Computed values

| crystal | symmetry | functional | r2SCAN high-frequency relative permittivity | lab value |
|---|---|---|---|---|
| Zn3MoN4 | Pmn21 | r2SCAN meta-GGA | 7.05 | - |
| Sn3TiO8 | Immm | r2SCAN meta-GGA | 4.63 | - |
| InLiK2F6 | Fm-3m | r2SCAN meta-GGA | 2.11 | - |
| Si2Se | Ama2 | r2SCAN meta-GGA | 12.08 | - |
| ordered Mg0.25Cd0.75Se | P-43m | r2SCAN meta-GGA | 5.74 | - |
| Ga2Li2GeS6 | Fdd2 | r2SCAN meta-GGA | 4.73 | - |
| ordered CuInTe0.5S1.5 | C2 | r2SCAN meta-GGA | 10.13 | - |
| CuYBaTe3 | Cmcm | r2SCAN meta-GGA | 7.97 | - |
| ordered In0.75Al0.25N | Cm | r2SCAN meta-GGA | 6.76 | - |
| ordered Hg0.5Zn0.5Se | I-42d | r2SCAN meta-GGA | 8.96 | - |
| ordered Mg0.5Hg0.5S | P-4m2 | r2SCAN meta-GGA | 5.64 | - |
| ordered In0.75Al0.25P | I-42m | r2SCAN meta-GGA | 8.93 | - |
| zirconium dioxide | P4_2/nmc | r2SCAN meta-GGA | 5.07 | electronic permittivity 4.9 (tetragonal, average over directions) |
| Zn2CdSe3 | Cc | r2SCAN meta-GGA | 6.49 | - |
| AlCu2BS4 | I-4 | r2SCAN meta-GGA | 6.81 | - |
| NiAs-type magnesium sulfide | - | r2SCAN meta-GGA | 4.94 | MgS (rock-salt, Fm-3m): electronic permittivity 5.11 |
| lithium indium tungstate | C2/c | r2SCAN meta-GGA | 4.36 | - |
| indium titanate | Pnma | r2SCAN meta-GGA | 4.97 | - |
| CuAlTeS | Cc | r2SCAN meta-GGA | 7.43 | - |
| potassium oxalate | Pbam | r2SCAN meta-GGA | 2.36 | - |
| CdAg2SiSe2S2 | C2 | r2SCAN meta-GGA | 6.47 | - |
| GaK3Te3 | P2_1/c | r2SCAN meta-GGA | 4.25 | - |
| tetragonal calcium tungstate | - | r2SCAN meta-GGA | 3.65 | electronic permittivity 3.65 (scheelite, in the basal plane) |
| stillwellite-type LaSiBO5 | P3_121 | r2SCAN meta-GGA | 3.29 | - |
| BiScO4 | P2/c | r2SCAN meta-GGA | 5.40 | - |
| defect chalcopyrite HgIn2Te4 | I-4 | r2SCAN meta-GGA | 9.45 | HgIn2Te4 (defect stannite, I-42m): electronic permittivity 8.53 (single crystal, along c, 300 K, infrared reflectivity) |
| 2H-tungsten diselenide | P6_3/mmc | r2SCAN meta-GGA | 11.71 | - |
| ordered BeTe0.6Se0.4 | I-4m2 | r2SCAN meta-GGA | 6.42 | - |
| α-silicon nitride | P31c | r2SCAN meta-GGA | 4.01 | Si3N4 (amorphous): electronic permittivity 4.2 |
| YHS | P-6m2 | r2SCAN meta-GGA | 7.02 | - |
| LiGe3SbTe5 | R3m | r2SCAN meta-GGA | 26.91 | - |
| ZnLiKO2 | C2/m | r2SCAN meta-GGA | 3.20 | - |